First-principles data

KTaS2 in P6_3/mmc / r2SCAN / E_form: -1.3 eV per atom
CsZrI2F5 in P2/m / r2SCAN+rVV10 / E_form: -2.9 eV per atom
PdAsS in P2_13 / r2SCAN+rVV10 / E_form: -0.4 eV per atom
AcSb2O4I in Amm2 / r2SCAN+rVV10 / E_form: -2.0 eV per atom
HBO2 in P21 / PBEsol / E_form: -1.9 eV per atom [measured: HBO2 (phase not stated): formation enthalpy -794.25 kJ/mol (298.15 K)]
LiSi2N3 in Cmc21 / BEEF-vdW / E_form: -1.1 eV per atom
strontium yttrium tantalate in I4/m / HSE06 / E_form: -3.3 eV per atom
Ba2TiSnO6 in Amm2 / r2SCAN / E_form: -2.9 eV per atom
PbReO4I in R3 / r2SCAN+rVV10 / E_form: -1.5 eV per atom
BaGa2Se4 in Cccm / r2SCAN+rVV10 / E_form: -1.3 eV per atom
Tl2Hg3SeS3 in Cc, NSP calculation / r2SCAN+rVV10 / E_form: -0.3 eV per atom
La(CN2)F in Cmcm / HSE06 / E_form: -1.8 eV per atom